Computed values

According to transition-state theory on rev-vdW-DF2//r²SCAN+rVV10 (no better than guessing on published processes), the initial uptake of (cyclopentadienyl)tris(dimethylamido)hafnium with no inhibitor on bare C54-TiSi<sub>2</sub>(001) substrate against an amorphous SiO<sub>2</sub> substrate with 4.1 × 10¹⁴ OH/cm² (precursor pressure at the surface 10 Pa) (remark: this method missed its lab check on sticking probabilities; first steps on ideal surfaces, not a film's selectivity; one patch of a glass that a learned potential made; the limits are for a further step that takes 1 s or no time; the slab has a lower form; this approach missed its lab check on selectivity; uptake on TiSi2(001) may be too high) has a lower limit of log10 of the uptake rate on TiSi2(001) over that on SiO2 (350 °C) of -3.3 and a upper limit of log10 of the uptake rate on TiSi2(001) over that on SiO2 (350 °C) of 0.0.